DFT results

tetragonal (P42/nmc) Hf0.5Zr0.5O2 with Lu on 6.25% of the cation sites and compensating vacancies on 1.56% of the O sites (clamped to the polar phase's (111) plane at +2% biaxial strain, in its own lowest orientation, one quasi-random Hf15Zr15Lu2O63 cell) was studied in r2SCAN (remark: not checked against measurements; the tetragonal cell is distorted, and is tetragonal only on average), where its calculated band gap (counting any defect levels) equals 4.47 eV.
Within ωB97M-V//ωB97X-D3(BJ), the gas-phase DI channel e⁻ + TaOF → 2e⁻ + TaF⁺ + O (remark: not checked against measurements; spin-contaminated) is found to have a thermochemical threshold energy at 0 K of 15.41 eV.
Mg-substituted wurtzite ZnO (25% of all cation sites) with substitution limited to every second c-plane cation layer (Zn₃₆Mg₁₂O₄₈ cell at zero stress, uniform ferroelectric switching through the h-BN-like structure) was studied in r2SCAN (remark: not checked against measurements), where its switching barrier equals 74.4 meV per formula unit and its energy of the reversed state relative to the start, with the dopants left in place equals 0.0 meV per formula unit.
Within r2SCAN+rVV10, atomic Kr (one atom) on free-standing graphene with a single-ring hexavacancy lined by 6 N atoms in place of its rim carbons (at the transition state for permeation) is found to have a distance from the sheet's mid-plane of 0.00 Å, a lateral distance from the defect's centre of 0.00 Å, a Bader charge of Kr of -0.01 e, a shortest distance from the guest Kr to the sheet's N of 2.87 Å, a widening of the opening (mean in-plane move of the nearest atoms away from the guest) of 0.04 Å and a largest displacement of an atom of the sheet of 0.04 Å.
the Σ11 (113)[1-10] symmetric tilt grain boundary in fcc Cu (loaded normal to the GB at 0 K, lateral dimensions fixed, 22-site bicrystal, minimum width 2.5 Å, GB spacing 12 Å, 450 eV cutoff, strain relative to the clean bicrystal length, tension positive) was studied in RPBE, where its normal stress (at 18% strain) equals 16.3 GPa, its normal stress (at 19.5% strain) equals 16.8 GPa and its normal stress (at 20.25% strain) equals 17.0 GPa.
the gas-phase dissociative ionization e⁻ + Al(nPr)Cl2 → AlCl2⁺ + nPr + 2 e⁻ was studied in CCSD(T)//ωB97X-D3(BJ) (remark: not checked against measurements), where its thermochemical threshold energy at 0 K equals 11.22 eV.
YZnGe (P63/mmc) (r2SCAN structure) was studied in HSE06, where its ballistic conductance per area (across the (0001) plane) equals 0.132 ×10¹⁵ S/m², its ballistic conductance per area (across the (10-10) plane) equals 0.195 ×10¹⁵ S/m², its ballistic conductance per area (across the (11-20) plane) equals 0.194 ×10¹⁵ S/m² and its ballistic conductance per area (across the (10-11) plane) equals 0.195 ×10¹⁵ S/m².
An In atom (bonded to 6 O; 3.80 Å from the defect) at an O vacancy (charge +2; the missing O was bonded to 1 In and 2 Zn; nearest metals In at 2.4 Å, Zn at 2.4 Å, Zn at 2.7 Å, In at 3.6 Å and In at 3.7 Å) in amorphous oxide of In and Zn in the atomic ratio 5:1 was studied in HSE06 on r2SCAN geometries (remark: such values missed their lab check, which had only other elements; a learned potential made the glass), where its quadrupole coupling C_Q of ¹¹⁵In equals -323 MHz.
Arsenic substituting for nitrogen in beta-N₄Si₃ (charge +2, on the N site with 3 Si at 1.73 Å, atom: As with 1 N at 2.05 Å and 3 Si at 2.24 Å, part of the defect) was studied in r2SCAN ΔSCF (remark: such values missed their lab check), where its core-level As 3d binding-energy shift (relative to As on Si's site at charge +1) equals -2.15 eV, its initial-state part of the As 3d shift (relative to As on Si's site at charge +1) equals -2.17 eV and its final-state (screening) part of the As 3d shift (relative to As on Si's site at charge +1) equals 0.02 eV.
Within r2SCAN + Boltzmann transport, Os (P63/mmc) is found to have a phonon-limited resistivity at 673 K (along a) of 20.0 μΩ cm, a phonon-limited resistivity at 673 K (along c) of 13.4 μΩ cm and a phonon-limited resistivity at 673 K (averaged over directions) of 17.2 μΩ cm.
gaseous Ru(CO)4(NCMe)⁻ (doublet, in loosely held pieces, anion of: (acetonitrile)tetracarbonylruthenium) was studied in ωB97X-D3(BJ), where its zero-point energy equals 2.115 eV.
Within r2SCAN on HSE06 geometries, a vacancy of C next to a vacancy of C in 3C-SiC (F-43m) (3C polytype, charge +1, spin 1/2, about Cs symmetry, nucleus: C with 4 Si at 1.87 to 1.90 Å, 1.87 Å from the atom with the most spin, mean of 2 alike, the higher in isotropic coupling's size of 2 such) is found to have a net spin on the atom (in its Voronoi cell) of 0.057 electrons.
Within HSE06, monoclinic ZrO₂, space group P21/c, doped with bismuth (18.8% of cation sites) and containing 4.69% compensating oxygen vacancies (relaxed lattice parameters and positions (zero stress), one Zr₂₆Bi₆O₆₁ SQS, no configurational averaging) (remark: not checked against measurements) is found to have a shortest edge of the pseudocubic cell of 5.242 Å, a middle edge of the pseudocubic cell of 5.267 Å and a longest edge of the pseudocubic cell of 5.389 Å.
the conversion of adsorbed CH₂C(C)CH₂ and adsorbed oxygen into adsorbed CH₂C(C)CH and adsorbed OH on Mo(111) was studied in r2SCAN+rVV10//rev-vdW-DF2 (remark: not checked against measurements), where its reaction energy (each species adsorbed separately) equals 0.12 eV.
the Si–N scission of a water-solvated silicon nitride cluster (Si(NHSiH₃)(NH₂)₂-NH₂) by HF in combination with the H₃O⁺ cation (3 extra explicit H2O, [preassociated etchant] = 1 M, associative mechanism) was studied in ωB97M-V/SMD//B3LYP-D4 (remark: this method missed its lab check; in ωB97M-V/SMD it lies below a neighboring minimum, so is no barrier from that side), where its Gibbs energy of the second transition state relative to the separated reactants (2 H transfers, 25 °C) equals -57.8 kJ/mol.
Within HSE06 on r2SCAN geometries, a Zn atom (bonded to 5 O; 2.62 Å from the defect) at interstitial H (charge -1; as H on metal; nearest metals Zn at 1.6 Å, Zn at 2.0 Å, Zn at 2.6 Å, Ga at 3.1 Å and Ga at 3.2 Å) in amorphous InGaZnO4 of low density (5.53 g/cm³) (remark: such values missed their lab check; a learned potential made the glass; usually not the lowest form at this charge) is found to have a quadrupole coupling C_Q of ⁶⁷Zn of -26.5 MHz.
The vacancy-fluorine pair (Va_Si–F_O) in sinoite (N₂OSi₂) (charge -3, atom: N with 2 Si at 1.61 Å, 1.9 Å from the defect) was studied in r2SCAN, where its Bader charge of N (ground state) equals -2.21 e and its change in the Bader charge of N (from the perfect crystal) equals 0.10 e.
Within r2SCAN, F on O's site next to Ga on Hf's site in HfZrO4 (Pc) (polar orthorhombic phase, Hf and Zr in alternate (001) planes, charge 0, on the O site with 2 Hf at 2.04 to 2.13 Å and 1 Zr at 2.17 Å) is found to have a Bader charge of O (one atom 3.0 Å from the defect's centre) of -1.32 e, a Bader charge of O (one atom 3.1 Å from the defect's centre) of -1.33 e, a Bader charge of O (mean over 2 atoms 3.2 Å from the defect's centre) of -1.33 e, a Bader charge of O (mean over 2 atoms 3.3 Å from the defect's centre) of -1.34 e, a Bader charge of O (one atom 3.7 Å from the defect's centre) of -1.33 e and a Bader charge of O (one atom 3.9 Å from the defect's centre) of -1.32 e.
Within scalar-relativistic LDA, a single gas-phase pair of neutral Sn and Re atoms (lowest-energy electronic solution found, head-on encounter, energy as ECM) (remark: not checked against measurements; lacks spin-orbit coupling, which matters here) is found to have a distance of closest approach (at 1 eV) of 1.939 Å, a distance of closest approach (at 3 eV) of 1.873 Å, a distance of closest approach (at 10 eV) of 1.724 Å, a distance of closest approach (at 30 eV) of 1.513 Å and a distance of closest approach (at 100 eV) of 1.237 Å.
Within ωB97M-V//ωB97X-D3(BJ), gaseous AlH3(NMe3) (name: trihydrido(trimethylamine)aluminium) is found to have a change in the cation's energy on relaxing from the neutral's geometry of -1.09 eV.
The reaction BCl3 → BCl2* + Cl* on amorphous Al₂O₃ film surface with an areal OH density of 7.2/nm² (slab cell with a surface area of 1.11 nm²) was studied in optB88-vdW//r2SCAN+rVV10 (remark: r2SCAN+rVV10 missed its lab check on barriers; one patch of a glass that a learned potential made; other bonds change too; the slab has a lower form), where its transition-state energy (relative to the separated reactants) equals -1.32 eV.
Within scalar-relativistic CCSD(T), a single gas-phase pair of neutral Al and Xe atoms (lowest-energy electronic solution found, vs. two non-interacting atoms) (remark: not checked against measurements) is found to have an interaction energy (0.4 Å apart) of 2443.6 eV, an interaction energy (0.45 Å apart) of 1774.8 eV, an interaction energy (0.8 Å apart) of 305.2 eV, an interaction energy (0.9 Å apart) of 198.0 eV, an interaction energy (1 Å apart) of 134.3 eV and an interaction energy (1.1 Å apart) of 94.54 eV.
oxygen vacancy near the a-HfO₂/a-InGaZn₄O₇ interface (at a depth of 5.5 Å in amorphous InGaZn₄O₇ from interface 1, with 1 In and 3 Zn nearest neighbors, EF = E_VBM of a-InGaZn₄O₇, relative to molecular O₂) was studied in HSE06 (remark: one site in one model; a nearby site is lower; a lower state of another sort isn't counted; not converged with the cell's size; a lower structure may be missing; not checked against measurements), where its formation energy (charge +2) equals -1.20 eV.
gaseous AlMe(NH2)2 (name: diamido(methyl)aluminium) was studied in binary-encounter-Bethe (BEB) theory on Hartree-Fock orbitals with an ωB97M-V threshold (remark: not checked against measurements), where its electron-impact ionization rate coefficient (Maxwellian electrons, kT = 2 eV) equals 3e-16 m³/s, its electron-impact ionization rate coefficient (Maxwellian electrons, kT = 3 eV) equals 2.4e-15 m³/s, its electron-impact ionization rate coefficient (Maxwellian electrons, kT = 5 eV) equals 1.5e-14 m³/s and its electron-impact ionization rate coefficient (Maxwellian electrons, kT = 10 eV) equals 7.8e-14 m³/s.